- rhombohedral NiCo4VS8 in R3m, #160, neutral Ni vacancy, Ni-rich limit: r²SCAN defect formation energy (no ionic relaxation) 0.87 eV, ΔM_tot 0.0 μB
- orthorhombic Ag2SnSe3 in Imm2, #44, N-for-Se substitution, Wyckoff position 2b at (0, 0.5, 0.27), most favourable chemical potential limit for the defect: r²SCAN+rVV10 with HSE06 band edges defect formation energy at mid-gap 3.22 eV
- monoclinic ordered SrTe0.75Se0.25 in P2/c, #13, (121)-oriented surface, top layer Sr4Te3Se, then Sr4Te3Se: r²SCAN+rVV10 surface formation energy 0.44 J/m2
- hexagonal Rb3Sb, Sb vacancy: r²SCAN+rVV10 with HSE06 band edges (remark: further charges may be stable) N_unpaired (q = +2) 1, N_unpaired (q = +1) 0.00
- Ca0.25Ce0.75Rh2 in Fd-3m, #227, randomly mixed alloy: r²SCAN volume per atom 17.9 Å³/atom
- monoclinic TeO2 in C2/c, #15, Cr-for-Te substitution, growth conditions giving the lowest defect formation energy: r²SCAN+rVV10 with HSE06 band edges ΔE_f(q = -4) with the Fermi energy at the VBM 15.17 eV
- tetragonal HfTiCu2Si4 in P4mm, #99, (100)-oriented surface, top layer TiCuSi2, then HfCuSi2: r²SCAN work function Φ 4.61 eV
- La(CN2)F in Cmcm, (100) surface, ending in La(CN2)F over La(CN2)F: r²SCAN direction-averaged surface stress (tensile positive) 0.7 N/m